r²SCAN with HSE06 band edges gives the crystalline Re/a-ZrO2 interface, with 7 O/nm² at the interface (remark: a learned potential made the glass; doubtful) a Schottky barrier to the valence band of 3.245 eV.